Simulation summary

With r2SCAN+rVV10, we obtain for the reaction Ge-Se + HF → Ge-F + H-Se of one molecule with one Ge-Se bond in amorphous GeSe network (one 2.4 Å bond taken as typical, in a 98° Ge–Se–Ge linkage with 4 Se on the attacked Ge and 2 Ge on the leaving-group Se, once the product has formed) (remark: a learned potential made the glass) a partial charge of the attacked germanium from Bader analysis of 1.31 e, a partial charge (Bader) on the leaving Se of -0.20 e, an atoms-in-molecules (AIM) net charge of the molecule's fluorine of -0.75 e and a Bader charge of the transferred hydrogen of -0.02 e.
Calculations on the reaction Ge-Se + H2 → Ge-H + H-Se of one molecule with one Ge-Se bond in amorphous GeSe2 (at one 2.37 Å bond picked as typical, with the attacked Ge bonded to 4 Se, and the leaving Se to 2 Ge at an angle of 98° to the bond, with the molecule beside it, before it reacts) with r2SCAN+rVV10 (remark: a learned potential made the glass) yield a partial charge of the attacked germanium from Bader analysis of 0.99 e, a partial charge (Bader) on the leaving Se of -0.49 e, a Bader effective charge of the attacking H atom from the molecule of -0.02 e and a Bader charge of the transferred hydrogen of 0.00 e.
With r2SCAN+rVV10, we obtain for the reaction Ge-S + NH3 → Ge-NH2 + H-S of one molecule with one Ge-S bond in amorphous GeS₂ network (with the unreacted molecule near a typical 2.23 Å bond between the Ge to be attacked (4 S neighbors) and the leaving S (2 Ge neighbors, bond angle 109°)) (remark: a learned potential made the glass) a partial charge of the attacked germanium from Bader analysis of 1.53 e, a partial charge (Bader) on the leaving S of -0.75 e, an atoms-in-molecules (AIM) net charge of the molecule's nitrogen of -1.27 e and a Bader charge of the transferred hydrogen of 0.48 e.